At the r2SCAN-L level, RbRuO3 (space group R-3m) shows a theoretical band gap of 0.00 eV.

At the MS2 level, TiCoNiZn (space group F-43m, No. 216) shows a theoretical band gap of 0.00 eV.

According to HSE06 hybrid DFT, NbMoCo3Al3 (space group Pmm2) has a theoretical band gap of 0.00 eV.

At the MN12-SX level, Zn6Se5Te (space group P-3m1) shows a theoretical band gap of 0.00 eV.

At the PBE0-1/3 level, InGa3As2Sb2 (space group Pmm2, No. 25) shows a theoretical band gap of 1.27 eV.

According to HSE06 hybrid DFT, Mn3Ag5 (space group P2/m, No. 10) has a theoretical band gap of 0.00 eV.

At the HSE06 hybrid DFT level, Rb2GeBr3Cl2I (space group Cm) shows a theoretical band gap of 1.38 eV.

At the AM05 level, Fe12Mn3Ni (space group Pm-3m) shows a theoretical band gap of 0.00 eV.

According to HSE06 hybrid DFT, Zr2Pt2Te3Se5 (space group Pm) (+1.6% uniaxial strain along [010]) has a theoretical band gap of 0.00 eV.

At the GLLB-SC level, C4H8N2O4 (space group C2/m, No. 12) (+3.6% shear deformation between [100] and [010]) shows a theoretical band gap of 5.14 eV.

According to r2SCAN+D3(BJ), C6H12Se2 (space group P-1, No. 2) has a theoretical band gap of 1.95 eV.

According to HSE06 hybrid DFT, BaSe (barium monoselenide) (space group P63mc, No. 186) has a theoretical band gap of 3.11 eV. Experimentally, BaSe (cubic) has a band gap of 3.6 eV (70 K, direct).

According to LC-ωPBE, SrSiVBiO8 (space group P3, No. 143) has a theoretical band gap of 8.13 eV.

According to OFR2, Y4BiSb3 (space group Cmmm, No. 65) (at p = 2 GPa) has a theoretical band gap of 0.00 eV.

According to HSE06 hybrid DFT, SrLiP (space group P63/mmc) has a theoretical band gap of 2.07 eV.

According to HSEsol, SiGe4C3 (space group I-42m, No. 121) (+4.5% (100) biaxial strain, out-of-plane dimension fixed) has a theoretical band gap of 0.81 eV.

According to v2-sregTM, Ta4CrW3N4 (space group I4mm, No. 107) ((001) plane strained biaxially by -1.5%) has a theoretical band gap of 0.00 eV.

At the HSE06 hybrid DFT level, GaCl2 (gallium(II) chloride) (space group Cm, No. 8) shows a theoretical band gap of 4.58 eV.

At the HSE06+D3 level, C7H7NO2S4 (space group P21/c) shows a theoretical band gap of 2.20 eV.

At the GGA-PBEsol level, Sc3NiZn2 (space group P-3m1, No. 164) (at p = 12 GPa) shows a theoretical band gap of 0.00 eV.

At the HSE06 hybrid DFT level, ScNiO3 (space group Pnma, No. 62) (AFM stacking of FM (110) layers) shows a theoretical band gap of 2.12 eV.

According to HISS+SOC, La4PtSeS2 (space group P2/m, No. 10) has a theoretical band gap of 0.00 eV.

At the r2SCAN meta-GGA level, RbMnCl3 (rubidium trichloromanganate) (space group P4/mbm, No. 127) (parallel (FM) spin order) shows a theoretical band gap of 2.08 eV.

According to TASK, Sr2PtAuGa12 (space group I4/mmm) (+3% biaxial strain in the (100) plane, other dimensions held) has a theoretical band gap of 0.00 eV.